Calculated properties

C6H8Cl4Hg2N2 (P-1, #2) | LDA (remark: doubtful: it includes the strain energy of another functional's geometry) | formation energy: -0.33 eV/atom
zirconium titanium tungsten nitride Zr2Ti2W3N7 (R3m, #160) | PBEsol | formation energy: -1.09 eV/atom
zirconium tantalum tin telluride ZrTaSnTe6 (Cm, #8) | optB86b-vdW (remark: doubtful: it includes the strain energy of another functional's geometry) | formation energy: -0.43 eV/atom
LaCuAuGa2 (I-4m2) | vdW-DF3-opt1 | formation energy: -0.56 eV/atom
C2H12B2N2 (P2_1/c, #14) | r2SCAN+D3(BJ) | formation energy: -0.26 eV/atom
sodium copper bromide Na4CuBr5 (R3m, #160) | LDA | formation energy: -1.55 eV/atom
In3NAsSb (Cm, #8), Cm order with 67% unlike pairs | PBEsol | formation energy: 0.10 eV/atom
ordered Sc2Te0.25Se0.75 (I4mm, #107) | PBEsol | formation energy: -0.97 eV/atom
W2NiAl3 (R-3m) | OFR2 (remark: doubtful: it includes the strain energy of another functional's geometry) | formation energy: -0.27 eV/atom
Au2Cu3 (Fdd2) | PBEsol | formation energy: -0.01 eV/atom
zirconium tantalum germanide Zr2TaGe6 (C222, #21) | PBEsol | formation energy: -0.53 eV/atom
HfTa3Nb4 (I41/amd) | PBEsol | formation energy: 0.03 eV/atom
intermetallic CoAuAgSn2 (P3m1, #156), spins ferromagnetic | PBEsol | formation energy: 0.02 eV/atom
Pb3MgSnSe5 (R-3m), R-3m order with 0% unlike pairs | PET-OMat-S (machine-learned potential) | formation energy: -0.65 eV/atom
ZrS2O6 (P-3m1, #164) | SevenNet-l3i5+D3(BJ) (machine-learned potential) | formation energy: -1.90 eV/atom
SrCaCo4N4 (I422) | r2SCAN+rVV10 | formation energy: -0.35 eV/atom
niobium tungsten sulfide NbW2S8 (P-3m1, #164) | HSE06+D3(BJ) (remark: doubtful: it includes the strain energy of another functional's geometry) | formation energy: -0.32 eV/atom
lead mercury telluride PbHg2Te3 (P-3m1, #164) | MACE-MPA-0 (machine-learned potential) | formation energy: -0.15 eV/atom
ordered Cd0.75Zn0.25S (C2/m, #12) | PET-OMAD-S (machine-learned potential) | formation energy: -0.53 eV/atom
lutetium indium aluminum oxide LuInAl2O6 (P4/mmm, #123) | PBEsol | formation energy: -2.54 eV/atom
ErLi2Au3 (P4/mmm) | PBEsol (remark: not the ground state; doubtful: the run may have ended in a false, metastable or unconverged electronic or spin state) | formation energy: -0.62 eV/atom
Al5GaN5As (P1) | r2SCAN+D4+SOC | formation energy: -1.11 eV/atom
barium niobium molybdenum oxide Ba2NbMoO6 (Fm-3m, #225) | LDA (remark: not the ground state; doubtful: it includes the strain energy of another functional's geometry) | formation energy: -3.11 eV/atom
AlGaSSe2 (P1, #1) | SG4 | formation energy: -0.67 eV/atom
CaLa2SiO6 (R-3, #148) | N12 | formation energy: -3.16 eV/atom
zirconium platinum sulfide Zr2PtS6 (P-3m1, #164) | HSE06 (remark: doubtful: it includes the strain energy of another functional's geometry) | formation energy: -1.28 eV/atom
intermetallic Zr8Co3Cu (C222, #21) | r2SCAN-L (remark: doubtful: it includes the strain energy of another functional's geometry) | formation energy: -0.19 eV/atom
ordered ZnS0.25Se0.5Te0.25 (I-42m, #121) | SCAN+rVV10 | formation energy: -0.72 eV/atom
rubidium bismuth sulfide RbBiS2 (R3m, #160) | PBEsol | formation energy: -0.79 eV/atom
Mg2LaZnP3 (P63/mmc) | r2SCAN | formation energy: -1.00 eV/atom
CaRhH6 (R-3m) | LDA (remark: doubtful: it includes the strain energy of another functional's geometry) | formation energy: -0.42 eV/atom
molybdenum rhenium sulfide MoReS4 (P-6m2, #187) | mBEEF (remark: doubtful: it includes the strain energy of another functional's geometry) | formation energy: -0.46 eV/atom